Computed values

Within DFT (PBEsol), hexagonal Zr4GaC3 (P6_3/mmc) is found to have a ρ of 6.65 g/cc, an energy relative to the most stable decomposition products of -1 meV per atom and a density of states at the Fermi energy of 0.20 per eV per atom. Within r2SCAN meta-GGA, Lu4Ti3O12 (P-1) is found to have a ρ of 7.74 g/cc, an energy relative to the most stable decomposition products of 16 meV per atom and an atomization energy per atom of 7.08 eV per atom. Within r2SCAN+rVV10, tetragonal AgCd8Zn23Te32 (P-42m) is found to have a ρ of 5.76 g/cc, an energy relative to the most stable decomposition products of 20 meV per atom, an atomization energy per atom of 2.57 eV per atom and a density of states at the Fermi energy of 0.19 per eV per atom. Within r2SCAN meta-GGA, orthorhombic BiScSe3 (Pnma) is found to have a ρ of 5.99 g/cc, an energy relative to the most stable decomposition products of 16 meV per atom and an atomization energy per atom of 3.96 eV per atom. tetragonal ordered LiSn0.5Si0.5S2 (I-42m) was studied in r2SCAN+rVV10, where its ρ equals 3.06 g/cc, its energy relative to the most stable decomposition products equals 23 meV per atom and its atomization energy per atom equals 3.98 eV per atom. monoclinic Ca3La2Ag3VF18 (Pm) was studied in r2SCAN meta-GGA, where its ρ equals 5.09 g/cc, its energy relative to the most stable decomposition products equals 79 meV per atom and its atomization energy per atom equals 5.04 eV per atom. Within r2SCAN meta-GGA, orthorhombic Y3Cu11 (Immm) is found to have a ρ of 7.41 g/cc, an energy relative to the most stable decomposition products of 29 meV per atom, an atomization energy per atom of 4.12 eV per atom and a density of states at the Fermi energy of 0.49 per eV per atom. rhombohedral Cd3In2Te6 (R3) was studied in r2SCAN+rVV10, where its ρ equals 5.70 g/cc, its energy relative to the most stable decomposition products equals 20 meV per atom and its atomization energy per atom equals 2.68 eV per atom. rhombohedral BiSb2Te4 (R-3m) was studied in r2SCAN+D4, where its ρ equals 6.91 g/cc, its energy relative to the most stable decomposition products equals 81 meV per atom and its density of states at the Fermi energy equals 0.50 per eV per atom. Within r2SCAN+rVV10, orthorhombic BiVO4 (Pbcn) is found to have a ρ of 6.85 g/cc, an energy relative to the most stable decomposition products of 14 meV per atom and an atomization energy per atom of 5.31 eV per atom. Experiment gives BiVO4 (Pbcn) a density of 6.63 g/cm³ (pucherite, calculated from unit cell, X-ray). Within r2SCAN+rVV10, monoclinic BiRuTe (P2_1/c) is found to have a ρ of 10.38 g/cc, an energy relative to the most stable decomposition products of 36 meV per atom and an atomization energy per atom of 4.11 eV per atom. Within r2SCAN+rVV10, tetragonal SrSm2S2F4 (I4/mmm) is found to have a ρ of 5.88 g/cc and an energy relative to the most stable decomposition products of 22 meV per atom. cubic Zr4Co3Ni (Im-3m) was studied in r2SCAN meta-GGA, where its ρ equals 7.57 g/cc, its energy relative to the most stable decomposition products equals 45 meV per atom, its atomization energy per atom equals 5.51 eV per atom and its density of states at the Fermi energy equals 0.63 per eV per atom. Li2OsO4 (P-1) was studied in r2SCAN+rVV10, where its ρ equals 6.18 g/cc, its energy relative to the most stable decomposition products equals 23 meV per atom and its atomization energy per atom equals 4.97 eV per atom. tetragonal ordered PbZr0.5Ti0.5O3 (P4mm) was studied in r2SCAN+rVV10, where its ρ equals 7.95 g/cc, its energy relative to the most stable decomposition products equals 18 meV per atom and its atomization energy per atom equals 6.10 eV per atom. triclinic Cu3AuGa4Te8 (P1) was studied in r2SCAN+rVV10, where its ρ equals 6.36 g/cc, its energy relative to the most stable decomposition products equals 11 meV per atom and its atomization energy per atom equals 3.32 eV per atom. monoclinic Co32Ge8Si24B (Cm) (non-spin-polarized) was studied in r2SCAN meta-GGA, where its ρ equals 6.91 g/cc, its atomization energy per atom equals 4.90 eV per atom and its density of states at the Fermi energy equals 0.465 per eV per atom. Within r2SCAN+U+rVV10, triclinic Li7W5O16 (P1) is found to have a ρ of 7.05 g/cc and an energy relative to the most stable decomposition products of 53 meV per atom. Ge2Sb2Se5 (P-3m1) was studied in r2SCAN+rVV10, where its ρ equals 5.79 g/cc and its atomization energy per atom equals 3.25 eV per atom. LaGeBO5 (P31) was studied in r2SCAN+rVV10, where its ρ equals 5.19 g/cc, its energy relative to the most stable decomposition products equals 5 meV per atom and its atomization energy per atom equals 6.43 eV per atom. Within r2SCAN meta-GGA, orthorhombic K2MgTe2 (Ibam) is found to have a ρ of 3.14 g/cc, an energy relative to the most stable decomposition products of -24 meV per atom and an atomization energy per atom of 2.84 eV per atom. Within r2SCAN meta-GGA, rhombohedral TaCo (R-3m) is found to have a ρ of 14.25 g/cc, an energy relative to the most stable decomposition products of 67 meV per atom, an atomization energy per atom of 6.48 eV per atom and a density of states at the Fermi energy of 0.81 per eV per atom. Within PBE0, monoclinic Zr8Ge7OsO32 (C2) is found to have a ρ of 6.40 g/cc and an energy relative to the most stable decomposition products of 35 meV per atom. tetragonal MgZr3Zn4 (I4/mmm) was studied in r2SCAN meta-GGA, where its ρ equals 6.50 g/cc, its energy relative to the most stable decomposition products equals 10 meV per atom, its atomization energy per atom equals 3.37 eV per atom and its density of states at the Fermi energy equals 0.34 per eV per atom.